DFT results

Calculations on a surface Ti atom (bonded to 5 N, and to F of the adsorbate; 0.1 Å below the adsorbate-free surface's top heavy atom) beside reacted hexafluorobutadiene (split into C4F5 (on Ti) and F (on Ti)) on bare TiN(100) (coverage 0.86 per nm²) with r2SCAN on r2SCAN+rVV10 geometries (remark: other products may be lower) yield a Bader charge on Ti in the ground state of 1.88 e and a Q_Bader of Ti (final state, incl. core-hole charge) of 1.50 e. Calculations on a surface Ti atom (bonded to 2 F and 4 O; 1.7 Å below the surface's top heavy atom; one of 6 alike) of fluorinated anatase TiO2(101), with 5.2 terminal F and 5.2 bridging F per nm² with r2SCAN on r2SCAN+rVV10 geometries yield a Bader charge on Ti in the ground state of 2.39 e.